First-principles data

Lu3Ni25 [P3m1] was studied in DFT (r2SCAN), where its volume equals 12.2 Å³/atom.
Within DFT-PBEsol, Y3O2 [P63/mmc] is found to have a surface energy of the lowest termination of the easiest face of 0.63 J/m² and a work function of the lowest termination of the easiest face of 2.38 eV.
Within r2SCAN+rVV10, Cu6Ga6Te5Se7 [P1, no. 1] is found to have a theoretical band gap of 0.61 eV.
Within r2SCAN+rVV10, the (0001) surface plane of CoTe3 [P-31m, no. 162] (no spin) is found to have a work function of 5.35 eV.
RbIrSe2 [R-3m] (elements: metals) was studied in r2SCAN+rVV10, where its energy of the cheapest swap of two unlike atoms equals 5.74 eV.
Within the study of doping limits (r2SCAN, against HSE06's band edges), CaAg2ZrO4 [P2/c, no. 13] is found to have a p-type doping limit above the valence-band top of 0.45 eV and a n-type doping limit below the conduction-band bottom of 1.75 eV.
K3SbTe3 [R3m] was studied in HSE06+D3, where its theoretical least direct gap equals 1.44 eV, its theoretical band gap with spin-orbit coupling equals 1.49 eV, its density equals 4.13 g/cm³ and its energy above competing phases equals 34 meV/atom.
Within r2SCAN+rVV10, the (101) surface plane of Mg2InNbN4 [I-42m, no. 121] (remark: may be polar) is found to have a surface energy of 2.26 J/m2.
Within DFT (r2SCAN), a neutral vacant W site in huanzalaite (MgWO4) (W-rich) is found to have a formation energy of 14.23 eV.
Within r2SCAN+rVV10, Co2ZnGa4Ge [P2] is found to have a formation energy of -0.14 eV/atom.
Within DFT (r2SCAN), Ca6Mg20In3H [R-3m, no. 166] (no spin) is found to have a density of 2.39 g/cm³, a cohesive energy of 2.04 eV/atom and a states at Fermi level of 0.425 per eV per atom.
HfTi2Al2N2 [P-3m1, no. 164] was studied in DFT (r2SCAN), where its volume equals 13.3 Å³/atom.
BiGe7O15F [P1] (no spin) was studied in hybrid DFT (HSE06), where its volume equals 17.4 Å³/atom.
Within DFT (r2SCAN), MgAg6Al2 [P-3m1, no. 164] is found to have a volume of 17.1 Å³/atom.
CdZnSn2O6 [P-1, no. 2] was studied in HSEsol, where its net magnetic moment equals 0.00 μB/atom.
GaSnF7 [P21] was studied in r2SCAN+rVV10, where its volume equals 11.9 Å³/atom.
Within DFT-PBEsol, Ta3VAsP3 [Pmm2, no. 25] is found to have a bulk modulus of 204 GPa.
Measurements on Mg3As2 (cubic, Ia-3) find a formation enthalpy of -421 kJ/mol. Within r2SCAN+rVV10, Mg3As2 [Ia-3, no. 206] (no spin) is found to have a formation energy of -0.78 eV/atom.
IrSi5P3 [P1, no. 1] was studied in DFT (r2SCAN), where its bulk modulus equals 131 GPa.
Within hybrid DFT (HSE06), RhPO4 [Cmcm, no. 63] is found to have a bulk modulus in HSE06 of 148 GPa, a shear modulus in HSE06 of 89 GPa and a Young's modulus in HSE06 of 222 GPa.
Within DFT (r2SCAN), Zn8In3Ga5O20 [R3m, no. 160] is found to have a bulk modulus of 172 GPa.
K2WO4 [C2/m] was studied in DFT (r2SCAN), where its net magnetic moment equals 0.00 μB/atom.
Within DFT (r2SCAN), the (10-10) surface plane of Ca3C3Se [P-6m2, no. 187] (remark: may be polar) is found to have a surface energy of 0.88 J/m2.
Within DFT (r2SCAN), the (10-17) surface plane of Sr2La2Mg2TaSbO12 [R3, no. 146] (remark: may be polar) is found to have a surface energy of 1.45 J/m2.
Mg2ZnO3 [Cmcm, no. 63] was studied in DFT (r2SCAN) (remark: or more), where its hole mass in the heaviest direction equals 50 mₑ.
Within DFT (r2SCAN), Ti9N7 [C2/m, no. 12] is found to have a formation energy of -1.77 eV/atom.
CsAlS2 [C2/c, no. 15] was studied in DFT (r2SCAN), where its shear modulus equals 9 GPa and its Young's modulus equals 22 GPa.
Within DFT (r2SCAN), SrIr2 [Fd-3m, no. 227] is found to have a largest atomic moment of 0.26 μB, a magnetisation of 0.10 T, a size of the spin polarisation at Fermi level of 4 % and a lead of parallel spins over the best other order of 6 meV per magnetic atom.
Within DFT (r2SCAN), Li2SnO3 [C2/c, no. 15] is found to have a net magnetic moment of 0.00 μB/atom.
PmCd2F7 [P-1, no. 2] was studied in r2SCAN+rVV10, where its density equals 6.56 g/cm³ and its energy above competing phases equals 13 meV/atom.
Within DFT (r2SCAN), Mg2Ni3Ga [R-3m] is found to have a formation energy of -0.33 eV/atom.
Ca2Bi2O7 [Imma, no. 74] was studied in hybrid DFT (HSE06), where its theoretical band gap equals 1.90 eV.